Calculated properties

Crystal & Symmetry & Method & Elastic constant (C11) [GPa] & Elastic constant (C12) [GPa] & Elastic constant (C13) [GPa] & Elastic constant (C33) [GPa] & Elastic constant (C44) [GPa] & Elastic constant (C14) [GPa] \\
\hline
Sc$_4$ZnAl$_3$ & R-3m & DFT-r2SCAN & 182 & 45.7 & 18.6 & 210 & 43.1 & -37.2 \\